Task: estimate the r2SCAN meta-GGA result for Mn₂Fe₃Ga₃ in No. 47.
Answer: modulus of rigidity (G) 58 GPa and E 148 GPa

Task: estimate the r2SCAN meta-GGA result for a Mn₂Al₃Si₂(001) slab in No. 8.
Answer: r2SCAN-calculated energy of nondissociative adsorption of N₂ -1.65 eV

Q: What does r2SCAN+U give for Cu₈MnAl₁₅O₃₂ in No. 12?
A: The bulk modulus B is 203 GPa.

Q: What does r2SCAN meta-GGA give for HgCd₅O₆ in No. 12?
A: The V/N is 13.2 Å³/atom.

Task: estimate the r2SCAN meta-GGA result for LiMgIrGa in No. 216.
Answer: formation energy from the elements -0.51 eV/atom

Q: What does r2SCAN meta-GGA give for AgTaN₂ in No. 122?
A: The optical permittivity ε_opt is 7.58, the lowest zone-center optical phonon frequency is 56 cm⁻¹ and the maximum phonon frequency ω_max at Γ (with NAC) is 950 cm⁻¹.

Task: estimate the r2SCAN meta-GGA result for Zr₁₅ReO₃₂ in No. 1.
Answer: V/N 11.8 Å³/atom

Q: What does r2SCANh give for nickel oxide hydroxide in No. 8?
A: The maximum atomic magnetic moment μ_max is 0.90 Bohr magnetons, the saturation magnetic polarisation Js is 0.36 T and the min(E_non-FM) − EFM is 0.0 meV per magnetic atom.

Q: What does r2SCAN meta-GGA give for Li₃MnGa₄ in No. 139?
A: The crystallographic density Dx is 5.07 g/cm3, the decomposition energy (negative if stable) is 77 meV/atom, the cohesive energy per atom is 2.68 eV/atom and the density of states at the Fermi energy is 0.29 per eV per atom.

Q: What does HSE06 hybrid DFT give for Ti2SnO6 in P-31m?
A: The electron complexity factor (HSE06) is 2, the minimum eigenvalue of the electron effective mass tensor at the HSE06 level is 0.76 m_e, the HSE06 electron effective mass along the heaviest direction is 1.05 m_e, the smallest HSE06-calculated vertical energy difference between the electron band and the next band near the CB edge is 1.11 eV, the assured electron complexity factor (HSE06) is 2 and the assured m*_DOS,e (HSE06) is 1.30 m_e.

Q: What does rev-vdW-DF2 give for Y₃C in No. 71?
A: The interlayer slip barrier per unit area is 13.82 meV Å⁻² and the sliding energy barrier (higher value if there are two interlayer gaps) is 13.82 meV Å⁻².

Task: estimate the r2SCAN meta-GGA result for UPt in No. 63.
Answer: maximum atomic magnetic moment μ_max 2.29 Bohr magnetons, saturation magnetic polarisation Js 0.00 T, absolute value of the spin polarization at EF 0.00 % and min(E_non-FM) − EFM -13 meV per magnetic atom
Experiment gives it a saturation moment per atom of 0.113 μB (CrB type).